Calculated properties

1. KB6 (Pm-3m), Se atom occupying a B lattice site (Se(B)), 1 in 24: DFT-LDA electronic DOS in a window of about ±0.4 eV centered on the Fermi energy 0.115 states/eV per atom
2. Ti3Rh4Au (R-3m): HSE electronic DOS in a window of about ±0.4 eV centered on the Fermi energy 0.476 states/eV per atom